Computed values

When an O atom (bonded to 1 In and 2 Ga; 3.96 Å from the defect) at interstitial H (charge -1; as H on metal; nearest metals In at 1.7 Å, In at 3.1 Å, In at 3.2 Å, Ga at 3.4 Å and Ga at 3.5 Å) in amorphous indium gallium zinc oxide with an atomic ratio of In:Ga:Zn = 2:2:1 is calculated with r²SCAN (remark: not checked against measurements; a learned potential made the glass; usually not the lowest form at this charge; includes a lasting rearrangement of the glass; without the cell's charged background, about 0.2 eV higher per unit of positive charge; with the core hole its sign may differ), the initial-state O 1s binding-energy shift (relative to its element's mean in the defect-free film) is 0.49 eV and the initial-state O 1s binding-energy shift (relative to the same atom without the defect) is 0.23 eV.